First-principles data

1. α-Al2O3 [R-3c], F on O's site, net spin 1 μB at charge 0 and 0 μB at charge -1: DD-r2SCAN (remark: one charge is never the lowest (negative U); it has rearranged away from the named sites; one vibration describes it poorly; such barriers missed their lab check, and real ones can be far lower) classical capture barrier from the configuration-coordinate curves (electron capture at charge 0) 0.02 eV, Marcus capture barrier (electron capture at charge 0) 0.04 eV
2. bixbyite In2O3 [Ia-3], N_O–H_i pair, M_tot = 1 μ_B at q = +3, M_tot = 0 μ_B at q = +2, metastable state at q = +3: DD-r2SCAN (remark: it has rearranged away from the named sites; one charge is never the lowest (negative U); the pair isn't bound at some charges; one vibration describes it poorly; such barriers missed their lab check, and real ones can be far lower) classical capture barrier from the configuration-coordinate curves (electron capture at charge +3) 0.23 eV, Marcus capture barrier (electron capture at charge +3) 0.21 eV
3. Si2N2O [Cmc21], Cr on Si's site, net spin 1 μB at charge +1 and 2 μB at charge 0: HISS (remark: such barriers missed their lab check, and real ones can be far lower) classical capture barrier from the configuration-coordinate curves (hole capture at charge 0) 0.00 eV, Marcus capture barrier (hole capture at charge 0) 0.00 eV
4. β-Si3N4 [P6_3/m], Mg_Si–Ti_Si pair, μ_tot(q = -2) = 0 μB, μ_tot(q = -3) = 1 μB: r²SCAN (remark: the pair isn't bound at some charges; such barriers missed their lab check, and real ones can be far lower) classical capture barrier from the configuration-coordinate curves (electron capture at charge -2) 0.01 eV, Marcus capture barrier (electron capture at charge -2) 0.01 eV